Computed values

Crystal	Case	Functional	Result
gaseous BH(iPr)2	name: diisopropylborane	ωB97X-D3(BJ)	energy of zero-point vibrations 5.460 eV
gaseous SeH(hmds)⁻	doublet, anion of: (bis(trimethylsilyl)amido)hydridoselenium	ωB97X-D3(BJ)	energy of zero-point vibrations 6.380 eV
gaseous ScCl3(py)	name: trichloro(pyridine)scandium	ωB97X-D3(BJ)	energy of zero-point vibrations 2.605 eV
gaseous Mo(NH3)⁻	sextet, in loosely held pieces, anion of: amminemolybdenum	ωB97X-D3(BJ)	energy of zero-point vibrations 0.953 eV; harmonic wavenumber of the lowest-frequency vibration 61 cm-1; highest harmonic frequency ω_max 3568 cm-1